Calculated properties

With PBEsol, we obtain for orthorhombic ZnCd2S3 [Cmc21] a theoretical band gap of 1.4 eV. Calculations on Ti2Ir2Rh3Pt [Fmmm] with HSEsol yield a theoretical band gap of 0.0 eV.